Compound & Space group & Theory & Result \\
\hline
LaPtP & P63/mmc & DFT (r2SCAN) & ratio of absorption cross-section to particle volume for a small sphere suspended in water at wavelengths of 400 to 700 nm 12 μm²/μm³; ratio of absorption cross-section to particle volume for a small sphere suspended in water at wavelengths of 700 to 1350 nm 4.5 μm²/μm³ \\
Bi$_2$Yb & Cmcm & r2SCAN+rVV10 & CIELAB lightness L* 81; redness (a*) 3; b* (CIELAB color) 5; C* (CIELAB color) 6 \\
Mn3B7O13F & R3c & r2SCAN+U & formation energy from the elements -2.6 eV/atom \\
Bi$_4$Pt$_3$ & C2/m & DFT (r2SCAN) & interband contribution to ε$_2$ at 0.5 eV 79; interband contribution to ε$_2$ at 0.75 eV 69; interband contribution to ε$_2$ at 1 eV 61; interband contribution to ε$_2$ at 1.25 eV 43; interband contribution to ε$_2$ at 1.5 eV 31; interband contribution to ε$_2$ at 2 eV 21 \\
Ni$_5$CaSi$_2$ & Immm & DFT (r2SCAN) & Ni–Si nearest-neighbor distance 2.22 Å; Ca–Si nearest-neighbor distance 2.94 Å \\
Hf2Bi & C2/m & DFT (r2SCAN) & stiffness coefficient c$_{46}$ -2.5 GPa \\
Ga$_2$InCdSr & I-4m2 & DFT (r2SCAN) & EFG V$_{zz}$ (In) -8.56 ×10²¹ V/m²; (V$_{xx}$ − V$_{yy}$)/V$_{zz}$ at the In site 0.00; modulus of the indium nuclear quadrupole coupling e²Qq/h 160 MHz; position of the highest-frequency peak in the indium NQR spectrum 26.6 MHz; EFG V$_{zz}$ (Ga) -1.80 ×10²¹ V/m²; (V$_{xx}$ − V$_{yy}$)/V$_{zz}$ at the Ga site 0.69 \\
Y$_3$CBi & P4/mbm & DFT (r2SCAN) & hyperbolic bandwidth 0.00 eV; average imaginary part of the interband relative permittivity (800–2500 nm) 24 \\
AlGaHgSe$_4$ & I-4 & r2SCAN+rVV10 shifted to the HSE06 gap & ordinary refractive index at 589 nm 2.91; n (E ∥ c, λ = 589 nm) 2.82 \\
ZnCaSrSi$_3$ & Fmmm & DFT (r2SCAN) & interband contribution to ε$_2$ at 0.5 eV 21; interband contribution to ε$_2$ at 0.75 eV 19; interband contribution to ε$_2$ at 1 eV 13; interband contribution to ε$_2$ at 1.25 eV 12; interband contribution to ε$_2$ at 1.5 eV 7.9; interband contribution to ε$_2$ at 2 eV 5.3 \\
Rh$_2$Ni$_{15}$La$_2$ & R-3m & DFT (r2SCAN) & EFG V$_{zz}$ (La) 3.53 ×10²¹ V/m²; (V$_{xx}$ − V$_{yy}$)/V$_{zz}$ at the La site 0.00; modulus of the lanthanum nuclear quadrupole coupling e²Qq/h 17.6 MHz; position of the highest-frequency peak in the lanthanum NQR spectrum 3.76 MHz; EFG V$_{zz}$ (Rh) 2.42 ×10²¹ V/m²; (V$_{xx}$ − V$_{yy}$)/V$_{zz}$ at the Rh site 0.00 \\
CaPb2SnS4 & P2/m & r2SCAN+rVV10 & calculated smallest valence-to-conduction band separation at the same k-point 0.28 eV; calculated band gap with SOC 0.00 eV \\